Y4Se3SCl4 in Fmm2, no. 42, [100], [001] shear strain component = +0.75% / HSE06+D3(BJ) / calculated electronic band gap 3.30 eV
W3MoS3Se5 in P3m1, no. 156, pressure: 4.5 GPa / GFN1-xTB (tight binding) / calculated electronic band gap 0.65 eV
CdHgZn2S4 in Cm, +1.5% uniaxial strain along [010], other dimensions held / GW (G0W0 from HSE06) / calculated electronic band gap 2.34 eV
SrCu2P in I-4m2, no. 119 / GGA-PBEsol / calculated electronic band gap 0.00 eV